Task: estimate the ωB97M-V//r²SCAN+rVV10 with a CCSD(T) cluster correction result for the reaction O-SiH3* + H2O → O-SiH2(OH)* + H2 (co-reactant's ligand exchange; following O-H* + SiH3(NiPr2) → O-SiH3* + HNiPr2; the grafted Si is bonded to one O of the surface) on silanol-terminated SiO$_{2}$(101) in the α-cristobalite structure, α$_{OH}$ = 4.9 OH/nm² (single silanols only) (1.63 nm² supercell) (remark: r2SCAN+rVV10 missed its lab check on barriers).
Answer: activation energy with respect to the adsorbed reactant 1.55 eV, ΔE‡ measured from the infinitely separated reactants 0.91 eV and reverse reaction barrier relative to the adsorbed product state 2.29 eV

Task: estimate the HSE06 on r²SCAN geometries result for a Zn atom (neighbours O at 1.94, 1.98 and 2.02 Å; nearest metal Ga at 2.84 Å; 2.06 Å from the defect) at an O vacancy holding one H (charge 0; as H on metal; the missing O was bonded to 1 In, 1 Ga and 2 Zn; nearest metals Ga at 1.8 Å, Zn at 2.1 Å, In at 2.4 Å, Zn at 2.5 Å and Ga at 3.5 Å) in amorphous InGaZnO4 (cooled at 3 K/ps) (remark: not checked against measurements; a learned potential made the glass; it may ionize in a larger cell; the isotropic part lacks core polarization; this form is never the stable one in HSE06).
Answer: ⁶⁷Zn isotropic hf coupling 215 MHz, smallest-magnitude principal value of the ⁶⁷Zn hyperfine tensor 205 MHz, ⁶⁷Zn hyperfine tensor eigenvalue of second-largest magnitude 206 MHz and ⁶⁷Zn hyperfine principal value (largest in magnitude) 234 MHz

Task: estimate the ωB97M-V//ωB97X-D3(BJ) result for the gas-phase dissociation SiBr(NMe2)2⁻ → Si(NMe2)2 + Br⁻ (remark: not checked against measurements).
Answer: dissociation energy (T = 0 K) 0.72 eV

Task: estimate the ωB97M-V/SMD//B3LYP-D4 with no outer waters result for the aqueous species HfF$_{5}$(OH)²⁻ (singlet state, octahedral geometry).
Answer: net atomic charge of hafnium from intrinsic atomic orbitals 1.81 e, IAO atomic charge averaged over the F ligands -0.65 e, q$_{IAO}$(OH ligand) -0.58 e and highest IAO charge on any H atom 0.383 e

Q: What does RPBE give for Mn at the coincidence-site interface joining Mo(001) to TiN(001) (interfacial solute density of one atom per 0.79 nm², 8:9 surface cells in coincidence at 45°, TiN side strained by -0.7% and -0.7%) (remark: the same calculation in r2SCAN missed its lab check; an idealized interface, with no sites tried inside the TiN)?
A: The Rice-Wang change in work of separation per solute atom, solute on the TiN fracture surface (negative if embrittling) is 3.14 eV.

Q: What does scalar-relativistic ωB97M-V give for a single gas-phase pair of neutral Sc and Re atoms (lowest state found, impact parameter b = 0, vs. E$_{cm}$) (remark: not checked against measurements)?
A: The classical turning point at 300 eV is 0.841 Å, the classical turning point at 1000 eV is 0.620 Å and the classical turning point at 3000 eV is 0.4425 Å.

Q: What does r²SCAN-D4/SMD//B3LYP-D4 give for hydrolysis of Si(OSiH$_{3}$)(OH)$_{2}$–OSiH$_{3}$ (a cluster mimicking SiO$_{2}$) at the Si–O bond promoted by H$_{3}$PO$_{4}$(aq) (3 additional explicit water molecules, 1 M etchant, associative mechanism) (remark: this method missed its lab check)?
A: The complexation free energy at 25 °C (reactant complex minus separated reactants) is 15.5 kJ/mol, the first transition-state free energy with respect to infinitely separated reactants (silicon–oxygen bond formation and hydrogen transfer, 25 °C) is 59.5 kJ/mol, the relative Gibbs energy of intermediate 1 (adduct, 25 °C, separated reactants = 0) is 52.5 kJ/mol, the G$_{rel}$ of intermediate 2 (adduct, 25 °C, reference: reactants at infinite separation) is 72.4 kJ/mol and the free energy of the product complex with respect to the isolated reactants at 25 °C is 27.7 kJ/mol.

Q: What does r²SCAN-D4//ωB97X-D3(BJ) give for the gas-phase ion-pair process e⁻ + Ru(PF$_{3}$)$_{3}$ → Ru(PF$_{3}$)$_{2}$⁺ + PF$_{3}$⁻ + e⁻ (remark: not checked against measurements; a ground state's spin is unsure)?
A: The thermochemical reaction threshold ΔE(0 K) is 9.15 eV.

Task: estimate the r²SCAN+rVV10 result for Sr$_{3}$Ti$_{2}$O$_{7}$ (Ruddlesden-Popper) (I4/mmm structure, constrained to the SrRuO$_{3}$ lattice in the (001) film plane) (remark: not checked against measurements).
Answer: VBM O fraction 0.98 and titanium character of the conduction-band-edge states 0.94

Q: What does r²SCAN+rVV10 give for single Sc atom on freestanding pristine monolayer 1T-PtS$_{2}$ (at its adsorption site)?
A: The electrons lost by Sc according to Bader charge analysis is 1.74 e, the atomic moment of scandium by Hirshfeld analysis is 0.03 μB, the total spin moment of the cell is 1 μB, the distance of closest approach between Sc and S atoms is 2.41 Å and the distance of closest approach between Sc and Pt atoms is 2.63 Å.

Q: What does RPBE//rev-vdW-DF2 give for the surface reaction CH$_{3}$C(O)NCH$_{2}$* + O* ⟶ CH$_{3}$C(O)NCH* + OH* on the Co(0001) slab?
A: The activation barrier with respect to the separately adsorbed reactants is 1.13 eV.

Q: What does DD-RSH-CAM give for a substitutional K impurity (K$_{Si}$) in Si (remark: not converged with the cell's size)?
A: The acceptor ionization energy (-/0) is 0.85 eV and the trap depth E$_{c}$ − E$_{t}$ (-/0) is 0.24 eV.

Q: What does a collision-limit estimate on ωB97M-V//PBE0-D3(BJ) give for the gas-phase reaction AlH2(SiH3) → AlH2 + SiH3 (remark: not checked against measurements)?
A: The upper-bound log10 k(p→∞) at 200 °C, with k in s⁻¹ is -16.0, the upper-bound log10 k(p→∞) at 300 °C, with k in s⁻¹ is -10.3 and the upper-bound log10 k(p→∞) at 400 °C, with k in s⁻¹ is -6.3.

Q: What does PBE0-D3(BJ)//ωB97X-D3(BJ) give for the gas-phase dissociation n-Si4H10 → SiH3SiH2SiH2SiH2 + H (parent molecule: tetrasilane) (remark: not checked against measurements)?
A: The dissociation energy at 0 K is 3.55 eV.

Task: estimate the scalar-relativistic r²SCAN result for a single gas-phase pair of neutral H and O atoms (lowest-energy spin-unrestricted solution found).
Answer: ⟨S²⟩ value at R = 0.6 Å 0.75, ⟨S²⟩ value at R = 0.7 Å 0.75 and ⟨S²⟩ value at R = 0.8 Å 0.75

Task: estimate the ωB97M-V/SMD//B3LYP-D4 result for the aqueous cleavage of the Ti-N bond of Ti(OH)3-NHTi(OH)3 (a cluster model of the oxidised surface of a nitride of Ti) by NH2OH (by its O) (with 3 extra explicit water molecules and 1 M etchant, route where the new group first attaches to the metal) (remark: this method missed its lab check; rough, as its top isn't a saddle; the metal has fewer neighbors than in many solids, so may react far more easily than its film; the metal may hold too few waters; ωB97M-V's barriers on metals are below measured ones; forms with a further bridge, which can be much lower, were left out).
Answer: largest free energy barrier at 25 °C measured from the reactants or any preceding minimum 32.3 kJ/mol and lg(k/s⁻¹) per bond from Eyring theory at 25 °C and c(etchant) = 1 mol/L 7.1